Simulation summary

* SnSi₂ in P-3m1, no. 164: PET-OMAD-S (machine-learned potential) formation energy per atom 0.16 eV atom⁻¹
* TiSnPb₂O₆ in Amm2, no. 38: SevenNet-0 (machine-learned potential) formation energy per atom -1.89 eV atom⁻¹
* InMg₂Mn in Fm-3m, no. 225: GGA-PBE formation energy per atom 0.15 eV atom⁻¹
* Nb₃Ta₂P₅ in Amm2, no. 38: WC (remark: doubtful: it includes the strain energy of another functional's geometry) formation energy per atom -1.06 eV atom⁻¹
* cadmium sulfite in P2₁/m, no. 11: r²SCAN formation energy per atom -1.31 eV atom⁻¹
* YLaMgO₄ in I4mm, no. 107: GGA-PBEsol formation energy per atom -3.24 eV atom⁻¹
* ZrSnTe4 in P-4m2: GGA-PBE (remark: doubtful: it includes the strain energy of another functional's geometry) formation energy per atom -0.31 eV atom⁻¹
* Y3CF5 in P-62m: GGA-PBEsol formation energy per atom -2.88 eV atom⁻¹
* In₃As₂Sb in P3m1, no. 156: vdW-DF-cx formation energy per atom -0.14 eV atom⁻¹
* NbSi₃C₄ in P-4m2, no. 115: GGA-PBE (remark: doubtful: it includes the strain energy of another functional's geometry) formation energy per atom 0.01 eV atom⁻¹
* InCu2Sb in P-6m2: SevenNet-0 (machine-learned potential) formation energy per atom -0.01 eV atom⁻¹
* TiHfSr₂O₆ in Pmm2, no. 25: r²SCAN (remark: doubtful: it includes the strain energy of another functional's geometry) formation energy per atom -3.58 eV atom⁻¹